We ran r2SCAN on La3PdPt2In3 (P-62m) and found that its plasma energy ħω_p is 3.43 eV, its root-mean-square Fermi velocity is 3.51 ×10⁵ m/s, its product of electrical resistivity ρ and carrier mean free path λ is 17.4 ×10⁻¹⁶ Ω m², its min. plasma freq. is 2.94 eV, its ħω_p (max) is 4.24 eV and its product of resistivity and electron mean free path along the most favourable axis is 10.8 ×10⁻¹⁶ Ω m².
When Al$_{10}$Ni$_2$La (Cmcm) is calculated with r2SCAN, the plasma energy ħω_p is 3.94 eV, the root-mean-square Fermi velocity is 4.48 ×10⁵ m/s, the product of electrical resistivity ρ and carrier mean free path λ is 15.5 ×10⁻¹⁶ Ω m², the min. plasma freq. is 3.44 eV, the ħω_p (max) is 4.29 eV and the product of resistivity and electron mean free path along the most favourable axis is 13.6 ×10⁻¹⁶ Ω m².
We ran r2SCAN on Al$_4$AuY (Cmcm) and found that its plasma energy ħω_p is 3.94 eV, its root-mean-square Fermi velocity is 6.65 ×10⁵ m/s, its product of electrical resistivity ρ and carrier mean free path λ is 22.7 ×10⁻¹⁶ Ω m², its min. plasma freq. is 3.83 eV, its ħω_p (max) is 4.03 eV and its product of resistivity and electron mean free path along the most favourable axis is 20.5 ×10⁻¹⁶ Ω m².
When AlCu$_2$S$_3$ (Cc) is calculated with r2SCAN, the plasma energy ħω_p is 2.43 eV, the root-mean-square Fermi velocity is 2.72 ×10⁵ m/s, the product of electrical resistivity ρ and carrier mean free path λ is 24.0 ×10⁻¹⁶ Ω m², the min. plasma freq. is 2.07 eV, the ħω_p (max) is 2.88 eV and the product of resistivity and electron mean free path along the most favourable axis is 16.8 ×10⁻¹⁶ Ω m².
When Ce3NiPt2Pb2Sn (Amm2) is calculated with r2SCAN, the plasma energy ħω_p is 2.19 eV, the root-mean-square Fermi velocity is 2.82 ×10⁵ m/s, the product of electrical resistivity ρ and carrier mean free path λ is 32.7 ×10⁻¹⁶ Ω m², the min. plasma freq. is 1.71 eV, the ħω_p (max) is 2.79 eV and the product of resistivity and electron mean free path along the most favourable axis is 20.1 ×10⁻¹⁶ Ω m².
When GaCrRu$_2$ (P4/mmm) is calculated with r2SCAN, the plasma energy ħω_p is 2.81 eV, the root-mean-square Fermi velocity is 3.19 ×10⁵ m/s, the product of electrical resistivity ρ and carrier mean free path λ is 24.6 ×10⁻¹⁶ Ω m², the min. plasma freq. is 0.94 eV, the ħω_p (max) is 3.38 eV and the product of resistivity and electron mean free path along the most favourable axis is 17.3 ×10⁻¹⁶ Ω m².
When CePdCd (P-62m) is calculated with r2SCAN, the plasma energy ħω_p is 3.05 eV, the root-mean-square Fermi velocity is 3.07 ×10⁵ m/s, the product of electrical resistivity ρ and carrier mean free path λ is 17.9 ×10⁻¹⁶ Ω m², the min. plasma freq. is 2.75 eV, the ħω_p (max) is 3.57 eV and the product of resistivity and electron mean free path along the most favourable axis is 12.3 ×10⁻¹⁶ Ω m².
When Ca2Ag3Ga2 (C2/m) is calculated with r2SCAN, the plasma energy ħω_p is 4.09 eV, the root-mean-square Fermi velocity is 5.79 ×10⁵ m/s, the product of electrical resistivity ρ and carrier mean free path λ is 19.0 ×10⁻¹⁶ Ω m², the min. plasma freq. is 2.61 eV, the ħω_p (max) is 5.47 eV and the product of resistivity and electron mean free path along the most favourable axis is 11.5 ×10⁻¹⁶ Ω m².
We ran r2SCAN on RuFeSi$_2$ (Pmma) and found that its plasma energy ħω_p is 3.77 eV, its root-mean-square Fermi velocity is 7.99 ×10⁵ m/s, its product of electrical resistivity ρ and carrier mean free path λ is 29.8 ×10⁻¹⁶ Ω m², its min. plasma freq. is 3.33 eV, its ħω_p (max) is 4.06 eV and its product of resistivity and electron mean free path along the most favourable axis is 26.7 ×10⁻¹⁶ Ω m².
When RuYSi$_3$ (I4mm) is calculated with r2SCAN, the plasma energy ħω_p is 4.45 eV, the root-mean-square Fermi velocity is 5.95 ×10⁵ m/s, the product of electrical resistivity ρ and carrier mean free path λ is 15.8 ×10⁻¹⁶ Ω m², the min. plasma freq. is 4.02 eV, the ħω_p (max) is 5.21 eV and the product of resistivity and electron mean free path along the most favourable axis is 11.5 ×10⁻¹⁶ Ω m².
When Pt$_4$MgGe$_2$ (P4$_2$/mnm) is calculated with r2SCAN, the plasma energy ħω_p is 4.50 eV, the root-mean-square Fermi velocity is 5.06 ×10⁵ m/s, the product of electrical resistivity ρ and carrier mean free path λ is 13.6 ×10⁻¹⁶ Ω m², the min. plasma freq. is 4.22 eV, the ħω_p (max) is 5.00 eV and the product of resistivity and electron mean free path along the most favourable axis is 12.8 ×10⁻¹⁶ Ω m².
We ran r2SCAN on Cu$_2$NiY$_6$ (Immm) and found that its plasma energy ħω_p is 1.79 eV, its root-mean-square Fermi velocity is 1.86 ×10⁵ m/s, its product of electrical resistivity ρ and carrier mean free path λ is 30.9 ×10⁻¹⁶ Ω m², its min. plasma freq. is 1.47 eV, its ħω_p (max) is 1.98 eV and its product of resistivity and electron mean free path along the most favourable axis is 26.9 ×10⁻¹⁶ Ω m².